Simulation summary

Nb5Ag (space group Cmmm), +3% uniaxial strain along [100], other dimensions held / r²SCAN / density of states within about 0.2 eV of the Fermi level 0.932 states/eV per atom / energy relative to the unstrained cell 10.25 meV/atom / uniaxial stress, positive in tension 5.529 GPa
SrMgAu₅ (space group I-4m2) / HSE / density of states within about 0.2 eV of the Fermi level 0.351 states/eV per atom